DFT results

Calculations on the cubic CdS(110)/cubic ZrOS(110) interface with r²SCAN+rVV10 yield a work of separation per unit area of 1.26 J/m2, a closest atomic contact across the interface of 2.40 Å and an interface dipole (ID) of 0.159 eV. With r²SCAN+rVV10, we obtain for Pa-3 SrN2O6(111) on P-6m2 InSe(0001) a work of separation per unit area of 0.168 J/m2, a closest atomic contact across the interface of 3.21 Å and an interface dipole (ID) of -0.00861 eV. Calculations on the orthorhombic MgGeN$_{2}$(010)/hexagonal ZnO(11$\bar{2}$0) interface with r²SCAN+rVV10 yield a work of separation per unit area of 3.32 J/m2, a closest atomic contact across the interface of 1.88 Å and an interface dipole (ID) of -0.370 eV. With r²SCAN+rVV10, we obtain for the cubic RuAl(100)/cubic TiC(100) interface a work of separation per unit area of 5.55 J/m2, a closest atomic contact across the interface of 1.98 Å and a contact potential V$_{c}$ of -0.279 eV. With r²SCAN+rVV10, we obtain for Fd-3m ScNi2(110) on P-4m2 AlGaAs2(100) [zincblende (110)] (remark: this method failed a lab check: work of separation) a work of separation per unit area of 2.47 J/m2. With r²SCAN+rVV10, we obtain for the orthorhombic Mg$_{2}$SiO$_{4}$(100)/hexagonal CdS(10$\bar{1}$0) interface a work of separation per unit area of 0.685 J/m2, a closest atomic contact across the interface of 2.21 Å and an interface dipole (ID) of -1.37 eV. With r²SCAN+rVV10, we obtain for Fm-3m Ni(100) on I41/a BaWO4(001) (remark: this method failed a lab check: work of separation) a work of separation per unit area of 1.05 J/m2. With r²SCAN+rVV10, we obtain for the trigonal Co$_{2}$AlSi$_{2}$(01$\bar{1}$1)/L10 MnPt(001) interface, lattice match 2 a work of separation per unit area of 3.67 J/m2, a closest atomic contact across the interface of 2.44 Å and a contact potential V$_{c}$ of -0.546 eV. Calculations on the tetragonal Sn(100)/rhombohedral CuAlO$_{2}$(11$\bar{2}$0) interface with r²SCAN+rVV10 (remark: this method failed a lab check: work of separation) yield a work of separation per unit area of 0.740 J/m2. With r²SCAN+rVV10, we obtain for the fcc Al(100)/cubic RbF(100) interface, lattice match 2 (remark: this method failed a lab check: work of separation) a work of separation per unit area of 0.408 J/m2. Calculations on the zinc-blende ZnTe(100)/defect chalcopyrite ZnIn$_{2}$Te$_{4}$(100) interface, lattice match 2 with r²SCAN+rVV10 yield a work of separation per unit area of 1.25 J/m2, a closest atomic contact across the interface of 2.58 Å and an interface dipole (ID) of 0.446 eV. With r²SCAN+rVV10, we obtain for Pm-3m LaPd3(110) on Fm-3m Cu(110), fit 2 a work of separation per unit area of 3.22 J/m2, a closest atomic contact across the interface of 2.47 Å and a contact potential V$_{c}$ of -0.309 eV. With r²SCAN+rVV10, we obtain for R-3c LaAlO3(11-20) on F-43m CuCl(110) a work of separation per unit area of 1.06 J/m2, a closest atomic contact across the interface of 1.86 Å and an interface dipole (ID) of -0.376 eV. Calculations on the monoclinic SrAl$_{4}$O$_{7}$(110)/hexagonal WSe$_{2}$(0001) interface with r²SCAN+rVV10 yield a work of separation per unit area of 0.376 J/m2, a closest atomic contact across the interface of 2.75 Å and an interface dipole (ID) of 0.331 eV. With r²SCAN+rVV10, we obtain for the cubic HfO$_{2}$(110)/monoclinic InTaO$_{4}$(010) interface a work of separation per unit area of 1.77 J/m2, a closest atomic contact across the interface of 2.05 Å and an interface dipole (ID) of -0.000946 eV. With r²SCAN+rVV10, we obtain for R-3m Bi(0001) on I4/mmm WSi2(110) a work of separation per unit area of 1.50 J/m2, a closest atomic contact across the interface of 2.81 Å and a contact potential V$_{c}$ of -0.214 eV.